bare platinum(111) versus amorphous SiO₂, OH coverage 4.1 nm⁻², initial uptake of HfCl4 after the inhibitor (dimethylamino)trimethylsilane (100 Pa; a full layer wherever it stays), precursor supplied at 10 Pa
functional: transition-state theory on r2SCAN+rVV10 (no better than guessing on published processes)
remark: this method missed its lab check on sticking probabilities; first steps on ideal surfaces, not a film's selectivity; one patch of a glass that a learned potential made; the limits are for a further step that takes 1 s or no time; the slab has a lower form; this approach missed its lab check on selectivity; uptake on Pt(111) is rough; uptake on SiO2 may be too high
lower limit of log_10[R_uptake(Pt(111))/R_uptake(SiO₂)] at 250 °C: 7.2
upper limit of log10(R_Pt(111)/R_SiO₂) for uptake at 250 °C: 8.6